Computed values

compound & space group & method & remark & result \\
\hline
Mg$_{3}$SnSe$_{4}$ & I$\bar{4}$2m & r2SCAN+rVV10 & - & volume 28.6 Å³ per atom \\
Ti2VRh5 & Pbam & r2SCAN & - & interband ε2 (0.5 eV) 89; interband ε2 (0.75 eV) 49; interband ε2 (1 eV) 38; interband ε2 (1.25 eV) 36; interband ε2 (1.5 eV) 35; interband ε2 (2 eV) 32 \\
CaHfBi2 & R3m & HSE06 & - & calculated band gap with spin-orbit coupling 0.00 eV \\
NbSeS & R3m & r2SCAN+rVV10 shifted to the HSE06 gap & - & refractive index at long wavelengths 4.43; electronic permittivity 19.6; refractive index at 589 nm 3.00; birefringence at long wavelengths 1.836; birefringence at 589 nm 0.501; onset of direct absorption at 1 per μm 0.70 eV \\
YMgZnGa & F$\bar{4}$3m & r2SCAN & - & interband ε2 (3 eV) 19; interband ε2 (5 eV) 4.7 \\
La$_{4}$SnSi$_{3}$ & Cm & r2SCAN & - & shear modulus 41.9 GPa; Young's modulus 103 GPa; Poisson ratio 0.23; density 5.74 g/cm³; hydrostatic bulk modulus 63.5 GPa; universal anisotropy index 0.37 \\
ZrPd$_{2}$Zn$_{2}$ & C2/m & r2SCAN & - & bulk modulus 143 GPa \\
YScIr$_{2}$Ga$_{4}$ & Amm2 & r2SCAN & - & resistivity times mean free path along worst axis 14.5 ×10⁻¹⁶ Ω m² \\
C$_{18}$H$_{28}$N$_{4}$O$_{8}$ & P$\bar{1}$ & r2SCAN+rVV10 & - & bulk modulus 11 GPa \\
Ca$_{2}$Sc$_{4}$Bi$_{3}$O$_{2}$ & I4/mmm & r2SCAN & - & wavelength (dip in reflectance) 690 nm; reflectance (dip in reflectance) 24 % \\
EuMnH$_{5}$ & Pnma & r2SCAN & - & nearest neighbours (Mn–H) 1.60 Å; nearest neighbours (Eu–H) 2.38 Å \\
Zr$_{5}$NiSb$_{9}$ & P4/n & r2SCAN & metallic, and in good metals electrons carry most of the heat & bulk over shear modulus 1.75; longitudinal sound speed 4.70 km/s; transverse sound speed 2.68 km/s; mean sound speed 2.98 km/s; Debye temperature 311 K; minimum lattice thermal conductivity 0.69 W/(m K) \\